| formula | symmetry | method | average of the 4 shortest interatomic distances from the Ge site [angstrom] |
|---|---|---|---|
| GeSi2 | P2/m | r2SCAN | 2.408 |
| thortveitite-type Sc2Ge2O7 | - | r2SCAN | 1.747 |
| GeS2 | P21/c | r2SCAN+D3(BJ) | 2.226 |
| Ti2Ge2O7 | C2/m | PBEsol | 1.795 |
| GeSi5 | C2/m | r2SCAN | 2.396 |
| Cu2GeSTeSe | P21 | r2SCAN | 2.425 |
| CdGeAsSb | Cc | r2SCAN | 2.557 |